formula  space group  system  method  remark  mean electron effective mass [electron masses]
orthorhombic CN2OSe2  #19  under 1 GPa  r²SCAN+D3(BJ)  -  1.19
triclinic C18H18Cl2N2O2  #2  biaxial ε∥ = -1%, (010) plane  rVV10  doubtful  2.52